formula & space group & theory & calculated energy band gap [eV] \\
\hline
Cl$_7$Cu$_2$K$_2$Tl & I4/mmm & DFT-HSE06 & 0.00 \\